bare Mo(110), reaction [C4H7O]* + Mo(CO)6 → [C4H7O]Mo(CO)5* + CO at a full inhibitor layer of butanal (bound by butanal → C4H7O* + ½ H2; 5.9 per nm²), less one molecule per cell,, 1.54 nm² cell, gas at 10 Pa
functional: transition-state theory on r2SCAN+rVV10
remark: not checked against measurements; a higher saddle may lie on the way; an unconfirmed saddle; with estimated vibrations
base-10 logarithm of the Arrhenius A factor for reaction from the adsorbed precursor state in s⁻¹ at 250 °C: 9.0
log10 of the rate constant from the adsorbed state in s⁻¹ at 250 °C: -16.3

amorphous Al₂O₃ slab with an areal density of 7.2 OH per nm², etch step HBr(g) → Br (held as an anion, near the surface but with no covalent bond to it) + H (on 1 OH) (HBr splitting its H-Br bond, starting over Al and O), surface unit cell of 1.11 nm²
functional: ωB97M-V//r2SCAN+rVV10
remark: not checked against measurements; one patch of a glass that a learned potential made; the surface is metastable, as it has a lower form
adsorption energy of the reactant in the initial state, negative when bound: -0.44 eV
reaction energy from the separated reactants to the product: -0.46 eV
E(lowest product found) − E(separated reactants) for the same dissociation (product bonding may differ from the equation): -1.12 eV

amorphous indium gallium oxide with an atomic In:Ga ratio of 1:1, O atom (neighbours In at 2.16 Å (which has 6 O), In at 2.16 Å (6 O), In at 2.22 Å (5 O), In at 2.32 Å (4 O); 3.7 Å from the defect) at an O vacancy (charge 0; the missing O was bonded to 4 In; nearest metals In at 1.7 Å, In at 2.1 Å, In at 2.5 Å, In at 2.6 Å and Ga at 3.8 Å)
functional: LAK on r2SCAN geometries
remark: such values missed their lab check; a learned potential made the glass; includes a lasting rearrangement of the glass
¹⁷O NMR quadrupolar coupling parameter C_Q: 1.50 MHz
ηQ: 0.61

α-cristobalite SiO2(101) with 4.9 single silanols per nm², reaction O-AlMe2* + OH → O-AlMe(CH2)* + H2O (hydrogen abstraction by a radical; following O-H* + AlMe3 → O-AlMe2* + CH4; the grafted Al is bonded to one O and one OH of the surface), 1.63 nm² cell
functional: r2SCAN+rVV10
zero-point energy correction to the reaction energy (separated reactants to separated products): -0.01 eV

gaseous ZrCl(NMe2), name: chloro(dimethylamido)zirconium
functional: ωB97M-V//ωB97X-D3(BJ)
remark: not checked against measurements; a ground state's spin is unsure
vertical ionization energy: 6.33 eV
IE_ad: 6.13 eV
vertical electron affinity EA_v: 0.80 eV
adiabatic EA: 0.92 eV

cleavage of hydrogen from surface-bound CHCCHCCF₂, with CCCHCCF₂ and H both staying adsorbed, on θ-CuAl₂(001) terminated by aluminum
functional: optB88-vdW//rev-vdW-DF2
remark: not checked against measurements
surface reaction energy ΔE, each adsorbate in its own cell: 0.46 eV

amorphous indium gallium zinc oxide with an atomic ratio of In:Ga:Zn = 1:1:2, O atom (bonded to 2 In and 1 Ga at 1.83 to 2.16 Å), defect-free, melt-quenched sample 4
functional: LAK on r2SCAN geometries
remark: such values missed their lab check; a learned potential made the glass; the sign means little, as η is near 1
¹⁷O NMR quadrupolar coupling parameter C_Q: -4.04 MHz

bixbyite In₂O₃ (space group Ia3̄), complex of O-site F and interstitial F, charge +1, spin 1/2, about C1 symmetry, nucleus: O with 4 In at 2.21 to 2.26 Å and 1 O at 2.46 Å, 2.46 Å from the atom with the most spin
functional: HSE06
smallest-magnitude principal value of the ¹⁷O hyperfine tensor: 30.2 MHz
¹⁷O HFC principal value Aii (second largest in magnitude): 30.7 MHz
¹⁷O principal hyperfine coupling constant (largest in magnitude): -152 MHz
core-polarisation term of the isotropic ¹⁷O HFCC: 53.7 MHz